When Cr4Cu2CN (Pmm2) is calculated with PBEsol, the DOS near E_F (about ±0.2 eV) is 0.728 states/eV per atom and the largest local spin magnetic moment μ_spin is 0.682 μ_B.